## orthorhombic IrPSe (Pbca, orthorhombic)
HSE06+D3 results
theoretical lowest direct bandgap: 2.44 eV
theoretical band-gap energy (incl. SOC): 2.27 eV
mass density: 10.46 g/cm³
energy above the convex hull of competing phases: 46 meV/atom
measured: IrPSe (pyrite type, P213): density 10.3 g/cm³ (298 K, ordered, X-ray density)

## BaBe2As2 (I4/mmm)
r2SCAN results
mass density: 5.12 g/cm³
cohesive energy of the solid: 3.85 eV/atom

## CrF3 (R-3c), transition: Néel
r2SCAN+U fit to orders, Monte Carlo results
antiferromagnetic ordering temperature T_N by total-energy mapping: 24 K
measured: Néel temperature 69.8 K (VF3 type, canted antiferromagnet)

## hexagonal Ge₃Hf₅ (P6₃/mcm, hexagonal)
r2SCAN results
magnetic moment per atom: 0.0 Bohr magnetons per atom

## tetragonal Cl₂F₂Re (I4/mmm, tetragonal)
r2SCAN+rVV10 results
V/N: 22 Å³/atom

## BaRu5P3 (Cmcm)
PBE results
mass density: 8.25 g/cm³
energy above the convex hull of competing phases: 202 meV/atom
cohesive energy of the solid: 5.59 eV/atom
DOS at the Fermi level: 0.78 per eV per atom

## hexagonal Be₄CoNb (P6/mmm, hexagonal)
r2SCAN results
largest atom-resolved magnetic moment: 1.32 μB
net magnetization: 0.08 T
magnitude of the spin polarisation P at the Fermi energy: 5 %
energy of the lowest non-ferromagnetic order relative to the ferromagnetic state: -41.6 meV per magnetic atom

## monoclinic CuO₅Pb₄ (C2/m, monoclinic)
r2SCAN results
theoretical lowest direct bandgap: 1.48 eV